r2SCAN + Boltzmann transport (3- and 4-phonon and isotope scattering) gives 4H-carborundum [P6_3mc, #186] (4H polytype, averaged over directions) (remark: not checked against measurements) a kL (T = 300 K, boundary scattering length 20 nm) of 32.1 W m-1 K-1, a kL (T = 300 K, boundary scattering length 100 nm) of 93.7 W m-1 K-1 and a kL (T = 300 K, boundary scattering length 1000 nm) of 235 W m-1 K-1.